Computed values

Compound & Space group & System & Method & Remark & Formation energy [eV/atom] \\
\hline
rhombohedral VWTi$_{2}$C$_{4}$ & R$\bar{3}$m, rhombohedral & - & SCAN & doubtful: it includes the strain energy of another functional's geometry & -0.64 \\
cubic In$_{2}$CaGe & Fm$\bar{3}$m, cubic & - & SCAN & doubtful: it includes the strain energy of another functional's geometry & -0.18 \\
Ga2AsSb & R3m & - & LAK & doubtful: it includes the strain energy of another functional's geometry & -0.33 \\
trigonal Ba$_{6}$W$_{3}$O$_{14}$ & P3, trigonal & - & LDA & doubtful: it includes the strain energy of another functional's geometry & -2.94 \\
orthorhombic CaPd$_{6}$Bi & Amm2, orthorhombic & - & SevenNet-l3i5 (machine-learned potential) & - & -0.40 \\
rhombohedral Mg$_{3}$Be$_{4}$STe$_{6}$ & R3m, rhombohedral & - & r²SCAN & - & -0.74 \\
tetragonal Pd$_{5}$Co$_{2}$Sn & I4/mmm, tetragonal & - & HSE06 & - & -0.53 \\
tetragonal Ti$_{2}$InAl & P4/mmm, tetragonal & - & HSE06 & - & -0.34 \\
tetragonal MgLa$_{2}$Zn$_{3}$Al$_{4}$ & P$\bar{4}$m2, tetragonal & - & HSE06 & - & -0.43 \\
triclinic C$_{3}$H$_{5}$NO$_{2}$ & P$\bar{1}$, triclinic & - & r2SCAN+D4 & doubtful: it includes the strain energy of another functional's geometry & -0.50 \\
monoclinic Cd$_{2}$Bi$_{2}$O$_{7}$ & C2/m, monoclinic & - & SevenNet-0 (machine-learned potential) & - & -0.84 \\
hexagonal AgAl$_{3}$ & P6$_{3}$/mmc, hexagonal & - & HSE06 & - & 0.21 \\
tetragonal In$_{2}$BiP & P$\bar{4}$m2, tetragonal & - & SevenNet-0+D3(BJ) (machine-learned potential) & doubtful: it relaxed to a cell whose proportions differ from the given one's by over 8% & 0.04 \\
monoclinic Ca$_{2}$CuF$_{8}$ & C2/m, monoclinic & - & SevenNet-l3i5 (machine-learned potential) & - & -2.68 \\
Li2InGaTe4 & I-42m & - & GGA-PBEsol & - & -0.56 \\
hexagonal Mo$_{4}$GaGeC$_{2}$ & P$\bar{6}$m2, hexagonal & - & GGA-PBEsol & - & -0.19 \\
monoclinic Mg$_{2}$SnGe$_{2}$O$_{8}$ & C2/m, monoclinic & - & OFR2 & doubtful: it includes the strain energy of another functional's geometry & -2.02 \\
monoclinic MgSbTe$_{2}$Cl & C2/m, monoclinic & - & LDA & doubtful: it includes the strain energy of another functional's geometry & -0.71 \\
Mo3RuCN & Imm2 & - & vdW-DF3-opt1 & doubtful: it includes the strain energy of another functional's geometry & -0.16 \\
monoclinic TcPdO$_{4}$ & P2$_{1}$/c, monoclinic & - & SOGGA11 & doubtful: it includes the strain energy of another functional's geometry & -0.60 \\
monoclinic SrRuO$_{3}$ & P2$_{1}$/m, monoclinic & - & MACE-MPA-0 (machine-learned potential) & - & -1.86 \\
monoclinic CaWO$_{3}$ & P2$_{1}$/c, monoclinic & - & r²SCAN & doubtful: it includes the strain energy of another functional's geometry & -2.35 \\
monoclinic SnGe$_{2}$O$_{3}$ & P2$_{1}$/m, monoclinic & - & rev-vdW-DF2 & - & -1.29 \\
orthorhombic Ta$_{3}$Nb$_{2}$Pt & Cmmm, orthorhombic & - & LAK & doubtful: it includes the strain energy of another functional's geometry & -0.25 \\
tetragonal LaRhIn$_{4}$Si$_{2}$ & P4/mmm, tetragonal & - & r2SCAN+SOC & - & -0.41 \\
triclinic PdGaCl$_{6}$ & P$\bar{1}$, triclinic & - & r²SCAN & - & -0.78 \\
orthorhombic Ca$_{3}$Zn$_{3}$Hg & Imm2, orthorhombic & - & HSE06 & - & -0.29 \\
Ir5Pt3Ni2 & Cm & Cm order with 50% unlike pairs & PET-OMat-S (machine-learned potential) & - & 0.05 \\
rhombohedral Sc$_{3}$Y$_{2}$Al$_{2}$N$_{7}$ & R3m, rhombohedral & - & r2SCAN+D3(BJ)-ATM & - & -1.82 \\
monoclinic SnHfSSe$_{3}$ & Pm, monoclinic & - & r²SCAN & doubtful: it includes the strain energy of another functional's geometry & -0.99 \\
tetragonal TaCoAg$_{2}$Al$_{4}$ & P4/mmm, tetragonal & - & GGA-PBEsol & - & -0.13 \\
TiFe4Zn & F-43m & - & r²SCAN & doubtful: it includes the strain energy of another functional's geometry & -0.01 \\